Calculated properties

Task: estimate the PET-OMat-S+D3(BJ) (machine-learned potential) result for orthorhombic InAl7N8 (space group Cmmm).
Answer: mean atomic volume 8.8 Å³ per atom